Computed values

According to r2SCAN meta-GGA, a neutral Zr vacancy defect (site 4 of 4) in CN4NbZr4 in R3m, #160 (30-atom host supercell) has an average nearest-neighbor outward relaxation at the defect site of 0.117 angstrom and a greatest distance moved by any host atom of 0.153 angstrom.

At the r2SCAN meta-GGA level, a neutral La vacancy defect in LaNaSe2 in R-3m, #166 (52-atom host supercell) shows an average nearest-neighbor outward relaxation at the defect site of 0.019 angstrom and a greatest distance moved by any host atom of 0.085 angstrom.

At the r2SCAN meta-GGA level, a neutral Au vacancy defect (site 4 of 5) in Au12InPd3 in P4/mmm, #123 (32-atom host supercell) shows an average nearest-neighbor outward relaxation at the defect site of -0.042 angstrom and a greatest distance moved by any host atom of 0.106 angstrom.

At the r2SCAN meta-GGA level, a neutral Cu vacancy defect in CuO5Ti2 in C2/c, #15 (32-atom host supercell) shows an average nearest-neighbor outward relaxation at the defect site of 0.140 angstrom and a greatest distance moved by any host atom of 0.270 angstrom.

According to r2SCAN meta-GGA, a neutral Al antisite on the Ca site (13-fold site) in Al2Ca3Ga4 in C2/m, #12 (27-atom host supercell) has an average nearest-neighbor outward relaxation at the defect site of -0.066 angstrom and a greatest distance moved by any host atom of 0.707 angstrom.

According to r2SCAN meta-GGA, a neutral Ga vacancy (3-fold site) in Sr6Ga5N in R-3c (24-atom cell) has an average nearest-neighbor outward relaxation at the defect site of 0.003 angstrom and a greatest distance moved by any host atom of 0.111 angstrom.

At the r2SCAN meta-GGA level, a neutral Cr vacancy defect in CrN4Ti2Zr in I4/mmm, #139 (32-atom host supercell) shows an average nearest-neighbor outward relaxation at the defect site of 0.088 angstrom and a greatest distance moved by any host atom of 0.122 angstrom.

At the r2SCAN meta-GGA level, a neutral Sn vacancy defect in AgBaNaS4Sn in I-4, #82 (32-atom host supercell) shows an average nearest-neighbor outward relaxation at the defect site of 0.012 angstrom and a greatest distance moved by any host atom of 0.764 angstrom.

According to r2SCAN meta-GGA, a neutral Se antisite on the Li site (site 1 of 2) in AlLi2Se4Tl in I-4, #82 (40-atom host supercell) has an average nearest-neighbor outward relaxation at the defect site of 0.179 angstrom and a greatest distance moved by any host atom of 0.677 angstrom.

At the r2SCAN meta-GGA level, a neutral Ir vacancy defect in Ir2O7Sr2 in Fd-3m, #227 (44-atom host supercell) (remark: doubtful) shows an average nearest-neighbor outward relaxation at the defect site of 0.162 angstrom and a greatest distance moved by any host atom of 0.192 angstrom.

At the r2SCAN meta-GGA level, a neutral Sb vacancy defect in AuInNi2Sb in P3m1, #156 (45-atom host supercell) shows an average nearest-neighbor outward relaxation at the defect site of -0.025 angstrom and a greatest distance moved by any host atom of 0.171 angstrom.

According to HSE06 hybrid DFT, a neutral Se antisite on the Te site (site 2 of 3) in ordered PbSe0.25Te0.75 in Pm, #6 (32-atom host supercell) has an average nearest-neighbor outward relaxation at the defect site of -0.086 angstrom and a greatest distance moved by any host atom of 0.147 angstrom.

At the r2SCAN meta-GGA level, a neutral Zr antisite on the In site in Cu3In2PdZr2 in P-4m2, #115 (32-atom host supercell) (remark: doubtful: the result may have an error that comes from the set-up or the analysis) shows an average nearest-neighbor outward relaxation at the defect site of -0.010 angstrom.

At the DFT (PBEsol) level, a neutral Sc vacancy defect in Ga6ScY2 in P-31m, #162 (54-atom host supercell) shows an average nearest-neighbor outward relaxation at the defect site of -0.163 angstrom and a greatest distance moved by any host atom of 0.523 angstrom.

At the r2SCAN meta-GGA level, a neutral vanadium vacancy defect in VF3 (vanadium trifluoride) in Pm-3m, #221 (32-atom host supercell) shows an average nearest-neighbor outward relaxation at the defect site of 0.192 angstrom and a greatest distance moved by any host atom of 0.192 angstrom.

According to r2SCAN meta-GGA, a neutral Y vacancy defect (18-fold site) in Al2Cu9Y3 in C2/m, #12 (28-atom host supercell) has an average nearest-neighbor outward relaxation at the defect site of -0.017 angstrom and a greatest distance moved by any host atom of 0.242 angstrom.